Computed values

LAK on r2SCAN geometries predicts that an O atom (neighbours Ga at 1.79 Å (which has 3 O), Zn at 1.92 Å (4 O), In at 2.15 Å (5 O); 2.66 Å from the defect) at an O vacancy (charge +1; the missing O was bonded to 1 In and 2 Ga; nearest metals Ga at 1.9 Å, In at 2.2 Å, Ga at 2.6 Å, Zn at 3.2 Å and Zn at 3.3 Å) in amorphous InGaZnO4 of low density (4.75 g/cm³) (remark: a learned potential made the glass; this form is never the stable one in HSE06) has a s-orbital spin population in the atom's PAW sphere of 0.007 electrons and an α minus β p-electron population in the atom's PAW sphere of 0.063 electrons.